DFT results

HSE06 hybrid DFT gives LiTbSe2 (R-3m) a calculated bandgap energy of 2.00 eV. PBEsol+DMFT gives intermetallic Pd$_4$Ni$_2$Pt$_3$ (Fmm2) a calculated bandgap energy of 0.00 eV.